Simulation summary

Q: What does r2SCAN meta-GGA give for La2Cu4P3 (I-4m2)?
A: The DOS within ~0.4 eV of E$_F$ is 0.446 states/eV per atom.

Q: What does DFT (PBEsol) give for Zr$_2$Ti$_2$PdAu (I$\bar{4}$m2, tetragonal)?
A: The longitudinal wave velocity of the polycrystalline aggregate is 4.667 km s⁻¹, the v$_t$ (polycrystal) is 2.153 km s⁻¹ and the Debye temperature from elastic constants is 274.9 K.

Q: What does r2SCAN meta-GGA give for the PdTeSe (010) surface (P2$_1$/m, monoclinic) (9.8 Å thick layer)?
A: The work function Φ is 4.73 eV.

Task: estimate the r²SCAN+rVV10 result for S$_{Se}^{0}$ in Ga$_2$SSe$_2$ (I4$_1$md, tetragonal) (50-atom simulation cell, with respect to the elemental phases).
Answer: E$_f$ -0.35 eV